* Zr2Gd2O7 [Amm2, no. 38]: HSE06 hybrid DFT calculated band gap 5.07 eV
* Be3Zn4H4Te5 [P1, no. 1]: r²SCAN+rVV10 ΔE vs. competing phases 22 meV/atom
* PtNiP6 (10-1) surface [C2/m, no. 12]: r2SCAN meta-GGA surface energy γ 0.82 J/m2
* HgRu2Cr3Ge [P4/nmm, no. 129]: r2SCAN meta-GGA formation energy per atom 0.12 eV atom⁻¹
* Ni31MnO32 [Pmmm]: r²SCAN+U volume per atom 9.2 Å³/atom
* Na3Ti8B18 [R-3m]: r²SCAN+rVV10 net magnetization 0.00 μ_B/atom
* wurtzite AlAs [P63mc, no. 186]: r²SCAN+rVV10 calculated density 3.72 g cm⁻³, ΔE vs. competing phases 6 meV/atom, cohesive energy of the solid 4.00 eV atom⁻¹ [lab value: AlAs (F-43m): cohesive energy = 3.78 eV per atom; AlAs (zincblende, F-43m): density = 3.74 g/cm³ (300 K)]
* TaIr2HfSr4O12 [P-1, no. 2]: r2SCAN meta-GGA volume per atom 12.8 Å³/atom
* InKRb2Sb2 [Ibam, no. 72]: r2SCAN meta-GGA calculated density 3.79 g cm⁻³, ΔE vs. competing phases -17 meV/atom, cohesive energy of the solid 2.23 eV atom⁻¹
* Ba2Mg2Sb2Te [R-3m]: r²SCAN+rVV10 formation energy per atom -1.28 eV atom⁻¹
* Ac2GaN3 [C2/c]: G0W0@r²SCAN calculated G₀W₀ quasiparticle band gap 2.69 eV
* NO2PF6 [Cmmm, no. 65]: HSE06+D3 net magnetization 0.00 μ_B/atom
* ordered KMgAs0.5P0.5 [Pmna, no. 53]: the study of doping limits (r²SCAN, against HSE06's band edges) p-type doping limit above the VBM -0.38 eV, depth of the n-type pinning level below the bottom of the conduction band -0.19 eV, higher of the two doping limits, each measured into the gap from its band edge -0.19 eV
* Mg14Sb9 [R-3m, no. 166]: r²SCAN+rVV10 formation energy per atom -0.31 eV atom⁻¹
* Ni4Bi7AsO24 [Cmme, no. 67]: r²SCAN+U calculated density 8.16 g cm⁻³, N(EF) 0.019 per eV per atom
* Nb16Ca6TlRbO32 [P1, no. 1]: r2SCAN meta-GGA volume per atom 13.2 Å³/atom